Computed values

TiRhAs (space group No. 157) | r2SCAN meta-GGA | density of states within about 0.4 eV of the Fermi energy: 0.667 states/eV per atom
baddeleyite-type TaNO, (110) surface plane, film thickness 10.5 Å | HSE12 | calculated band gap: 3.3 eV [experiment: bulk TaNO (P21/c): band gap 2.5 eV]
Mn2Rh9Cu (space group P4/mmm), neutral Mn-on-Cu antisite, 48-atom cell, from the pure elements | MACE-MPA-0 (machine-learned potential) | energy of formation: -0.9 eV
MgCN2 (space group No. 166), (11-20) surface plane, film thickness 8.2 Å | HSE06 hybrid DFT | IP: 6.0 eV